Sr₂Ca₂Sb₂O (space group Imm2), neutral O vacancy, 35-atom cell, chemical potentials of the pure elements by DFT (PBEsol) => defect formation energy 6.17 eV
ZrGeSi₂N₄O₂ (space group P1) by DFT (PBE) => theoretical E_gap 3.45 eV